Simulation summary

Fe2CuGa [P4/mmm] by r²SCAN with spin–orbit coupling -> m_orb(Fe) for M ∥ c 0.046 μB, orbital contribution to the Fe magnetic moment with spins oriented along the a axis 0.054 μB
Fe3Rh2 [R-3m, #166] by r²SCAN with spin–orbit coupling -> m_orb(Rh) for M ∥ c 0.072 μB, orbital contribution to the Rh magnetic moment with spins oriented along the a axis 0.071 μB
VFe2Ni5 [Fmm2, #42] by r²SCAN with spin–orbit coupling -> orbital contribution to the Fe magnetic moment with spins oriented along the a axis 0.049 μB, m_orb(Fe) for M ∥ b 0.055 μB
NbMnPd4 [C2/m, #12] by r²SCAN with spin–orbit coupling -> m_orb(Mn) for M ∥ [1 −0.04 0.34] 0.020 μB, m_orb(Mn) for M ∥ [−0.04 1 −0.35] 0.012 μB
Zr5MnRu4 [P4/mmm, #123] by r²SCAN with spin–orbit coupling -> m_orb(Mn) for M ∥ c -0.001 μB, orbital contribution to the Mn magnetic moment with spins oriented along the a axis 0.002 μB
VCrCo2 [P4/mmm] by r²SCAN with spin–orbit coupling -> m_orb(Cr) for M ∥ c -0.005 μB, orbital contribution to the Cr magnetic moment with spins oriented along the a axis -0.004 μB
VFe3Si4 [R3, #146] by r²SCAN with spin–orbit coupling -> m_orb(Fe) for M ∥ [1 −0.71 −0.41] 0.035 μB, m_orb(Fe) for M ∥ [1 0.92 0.40] 0.034 μB
Co2Al3 [I4/mmm, #139] by r²SCAN with spin–orbit coupling -> orbital contribution to the Co magnetic moment with spins oriented along the a axis 0.024 μB
Sr2YRuO6 [Fm-3m] by r²SCAN with spin–orbit coupling -> m_orb(Ru) for M ∥ c -0.016 μB, orbital contribution to the Ru magnetic moment with spins oriented along the a axis -0.015 μB
TaNbMnB4 [Imm2] by r²SCAN with spin–orbit coupling -> orbital contribution to the Ta magnetic moment with spins oriented along the a axis 0.013 μB, m_orb(Ta) for M ∥ c 0.006 μB, m_orb(Mn) for M ∥ c 0.038 μB
Zr2MnPd9 [P4/mmm] by r²SCAN with spin–orbit coupling -> m_orb(Zr) for M ∥ c 0.003 μB, m_orb(Mn) for M ∥ c 0.014 μB, orbital contribution to the Zr magnetic moment with spins oriented along the a axis 0.002 μB, orbital contribution to the Mn magnetic moment with spins oriented along the a axis 0.013 μB
CrHfF6 [I4/mmm, #139] by r²SCAN with spin–orbit coupling -> orbital moment μL of Cr with magnetisation parallel to [110] -0.012 μB
SrMnFeC2 [I-4m2, #119] by r²SCAN with spin–orbit coupling -> m_orb(Fe) for M ∥ c 0.008 μB, m_orb(C) for M ∥ c 0.002 μB, orbital contribution to the Mn magnetic moment with spins oriented along the a axis 0.006 μB, orbital contribution to the Fe magnetic moment with spins oriented along the a axis 0.039 μB, orbital contribution to the C magnetic moment with spins oriented along the a axis 0.000 μB
InCrCl4 [C2/c, #15] by r²SCAN with spin–orbit coupling -> m_orb(Cr) for M ∥ b -0.017 μB, m_orb(Cr) for M ∥ [−0.86 0 1] -0.017 μB
Mg2TaVO6 [R3, #146] by r²SCAN with spin–orbit coupling -> m_orb(V) for M ∥ [−0.02 1 0.01] -0.039 μB, m_orb(V) for M ∥ [1 0.51 0.05] -0.040 μB
CuNiSeS [R3m] by r²SCAN with spin–orbit coupling -> m_orb(Ni) for M ∥ [1 0.50 −0.04] 0.080 μB, m_orb(S) for M ∥ [1 0.50 −0.04] -0.003 μB
Hf2Co2Zn3 [C2/m, #12] by r²SCAN with spin–orbit coupling -> m_orb(Hf) for M ∥ [1 0 −0.44] -0.003 μB, m_orb(Co) for M ∥ [1 0 −0.44] 0.063 μB, m_orb(Hf) for M ∥ b -0.008 μB
CaMnCuAs2 [I-4m2, #119] by r²SCAN with spin–orbit coupling -> m_orb(Mn) for M ∥ c 0.016 μB, orbital contribution to the Mn magnetic moment with spins oriented along the a axis 0.017 μB, orbital contribution to the As magnetic moment with spins oriented along the a axis 0.004 μB
ScCrMn [I212121] by r²SCAN with spin–orbit coupling -> m_orb(Cr) for M ∥ c -0.014 μB, m_orb(Mn) for M ∥ c 0.006 μB, m_orb(Cr) for M ∥ b -0.017 μB, m_orb(Mn) for M ∥ b 0.009 μB
FePd4Au5 [C2/m, #12] by r²SCAN with spin–orbit coupling -> m_orb(Fe) for M ∥ [1 0 −0.09] 0.052 μB, m_orb(Fe) for M ∥ b 0.036 μB
Fe2AuO [Ima2] by r²SCAN with spin–orbit coupling -> m_orb(O) for M ∥ b 0.001 μB, m_orb(O) for M ∥ c 0.002 μB
Ni4Rh [I4/m, #87] by r²SCAN with spin–orbit coupling -> m_orb(Rh) for M ∥ c 0.058 μB, orbital contribution to the Rh magnetic moment with spins oriented along the a axis 0.052 μB
Fe3RhPd4 [Pmma, #51] by r²SCAN with spin–orbit coupling -> m_orb(Rh) for M ∥ c 0.069 μB, orbital contribution to the Rh magnetic moment with spins oriented along the a axis 0.074 μB
SrFe2In3 [Cmcm, #63] by r²SCAN with spin–orbit coupling -> m_orb(Fe) for M ∥ c 0.083 μB